{"compound": "Mn2ZrTiO6", "space_group": "R3, #146", "system": "biaxially strained by -1.5% in the (0001) plane", "method": "DFT (LDA)", "(0001) out-of-plane strain [%]": 1.581}
{"compound": "ScSbSe2Te", "space_group": "R3m, #160", "system": "biaxially strained by +1.6% in the (0001) plane", "method": "PBE+D3(BJ)", "(0001) out-of-plane strain [%]": -1.086}
{"compound": "CdHgSeTe", "space_group": "R3m, #160", "system": "biaxially strained by +1% in the (0001) plane", "method": "DFT-PBE", "(0001) out-of-plane strain [%]": -0.776}
{"compound": "hcp Cu", "space_group": "P63/mmc, #194", "system": "biaxially strained by +1% in the (0001) plane", "method": "DFT-PBEsol", "(0001) out-of-plane strain [%]": -0.720}
{"compound": "NiAgAl3", "space_group": "P3m1, #156", "system": "biaxially strained by +1.2% in the (0001) plane", "method": "DFT-PBE", "(0001) out-of-plane strain [%]": -0.515}
{"compound": "SnPtS3Se", "space_group": "P3m1, #156", "system": "biaxially strained by -0.8% in the (0001) plane", "method": "PBE+D3(BJ)", "(0001) out-of-plane strain [%]": 0.855}
{"compound": "WMo3S8", "space_group": "P-6m2, #187", "system": "biaxially strained by -0.5% in the (0001) plane", "method": "PBE+D3(BJ)", "(0001) out-of-plane strain [%]": 0.172}
{"compound": "rhombohedral Sb", "space_group": "R-3m, #166", "system": "biaxially strained by +2% in the (0001) plane", "method": "DFT-PBEsol", "(0001) out-of-plane strain [%]": -2.099}
{"compound": "AuAg3In", "space_group": "R3m, #160", "system": "biaxially strained by +3% in the (0001) plane", "method": "DFT-PBEsol", "(0001) out-of-plane strain [%]": -2.868}
{"compound": "beta-Si3N4", "system": "biaxially strained by +2% in the (0001) plane", "method": "DFT-PBE", "(0001) out-of-plane strain [%]": -0.708}
{"compound": "PdAu", "space_group": "R-3m", "system": "+1% biaxial strain in the (0001) plane", "method": "DFT-PBEsol", "(0001) out-of-plane strain [%]": -1.048}
{"compound": "Mn3Fe3Sn2", "space_group": "P-6m2, #187", "system": "biaxially strained by -0.5% in the (0001) plane", "method": "DFT-PBEsol", "(0001) out-of-plane strain [%]": 0.319}
{"compound": "21R-SiC", "space_group": "R3m", "system": "+3.6% biaxial strain in the (0001) plane", "method": "DFT-PBE", "(0001) out-of-plane strain [%]": -0.629}
{"compound": "BiSbSe2Te", "space_group": "R3m, #160", "system": "biaxially strained by +1.2% in the (0001) plane", "method": "PBE+D3(BJ)", "(0001) out-of-plane strain [%]": -1.340}
{"compound": "Ba3Si6N4O9", "space_group": "P3, #143", "system": "biaxially strained by -3% in the (0001) plane", "method": "DFT-PBEsol", "(0001) out-of-plane strain [%]": 2.949}
{"compound": "Cd5Zn3SSe7", "space_group": "R3m, #160", "system": "biaxially strained by -2.4% in the (0001) plane", "method": "DFT-PBEsol", "(0001) out-of-plane strain [%]": 1.993}
{"compound": "InGaPSb", "space_group": "R3m, #160", "system": "biaxially strained by -0.75% in the (0001) plane", "method": "DFT-PBEsol", "(0001) out-of-plane strain [%]": 0.389}
{"compound": "Sn3Ge3N8", "space_group": "R3, #146", "system": "biaxially strained by -0.8% in the (0001) plane", "method": "DFT-PBEsol", "(0001) out-of-plane strain [%]": 0.375}
{"compound": "TiReS3Se", "space_group": "P3m1, #156", "system": "biaxially strained by -1% in the (0001) plane", "method": "PBE+D3(BJ)", "(0001) out-of-plane strain [%]": 0.240}
{"compound": "RhCo", "space_group": "P-6m2, #187", "system": "biaxially strained by +3% in the (0001) plane", "method": "DFT-PBEsol", "(0001) out-of-plane strain [%]": -1.815}
{"compound": "ZrTiS4", "space_group": "P-3m1, #164", "system": "biaxially strained by -1.2% in the (0001) plane", "method": "PBE+D3(BJ)", "(0001) out-of-plane strain [%]": 0.408}
{"compound": "Sn3SiGe4", "space_group": "R3", "system": "-1% biaxial strain in the (0001) plane", "method": "DFT-r2SCAN", "(0001) out-of-plane strain [%]": 0.663}
{"compound": "InGa7Se8", "space_group": "P3m1, #156", "system": "biaxially strained by -1.5% in the (0001) plane", "method": "PBE+D3(BJ)", "(0001) out-of-plane strain [%]": 0.953}
{"compound": "MoSeTe", "space_group": "P-6m2, #187", "system": "biaxially strained by +2.4% in the (0001) plane", "method": "rev-vdW-DF2", "(0001) out-of-plane strain [%]": -1.184}
{"compound": "Cd2Zn6S7Se", "space_group": "P3m1, #156", "system": "biaxially strained by +0.8% in the (0001) plane", "method": "DFT-PBEsol", "remark": "doubtful", "(0001) out-of-plane strain [%]": -0.502}
{"compound": "Hg2SSe", "space_group": "P3m1, #156", "system": "biaxially strained by -1% in the (0001) plane", "method": "DFT-PBE", "(0001) out-of-plane strain [%]": 0.813}
{"compound": "Ni4GeSi3", "space_group": "R3, #146", "system": "biaxially strained by +3% in the (0001) plane", "method": "DFT-PBEsol", "(0001) out-of-plane strain [%]": -3.309}
{"compound": "CdZn3S3Se", "space_group": "P3m1, #156", "system": "biaxially strained by +1.5% in the (0001) plane", "method": "DFT-PBEsol", "(0001) out-of-plane strain [%]": -0.996}
{"compound": "NaMo6Se8", "space_group": "R-3, #148", "system": "biaxially strained by +1.2% in the (0001) plane", "method": "DFT-PBEsol", "(0001) out-of-plane strain [%]": -0.565}
{"compound": "hexagonal GeSb4Te7", "system": "biaxially strained by -0.8% in the (0001) plane", "method": "rVV10", "(0001) out-of-plane strain [%]": 0.887}
{"compound": "HfPd2Te4Se2", "space_group": "P3m1, #156", "system": "biaxially strained by -1.6% in the (0001) plane", "method": "PBE+D3(BJ)", "(0001) out-of-plane strain [%]": 1.580}
{"compound": "MgZn4O5", "space_group": "R3m, #160", "system": "biaxially strained by -1.5% in the (0001) plane", "method": "DFT-PBE", "(0001) out-of-plane strain [%]": 1.148}